Calculated properties

Calculations on a pair made of a substitutional B impurity and a substitutional S impurity (B<sub>Ge</sub>–S<sub>Ge</sub>) in diamond-cubic germanium in Fd-3m, no. 227 (at the measured lattice, charge 0, spin 1/2, about Cs symmetry, nucleus: Ge with 4 Ge at 2.44 to 2.45 Å, 3.94 Å from the atom with the most spin, mean of 2 alike) with HSE (remark: the isotropic part lacks core polarization) yield an isotropic component of the germanium-73 hyperfine tensor of -16.4 MHz and a b(⁷³Ge) (hyperfine tensor with A∥ = a + 2b) of -1.29 MHz.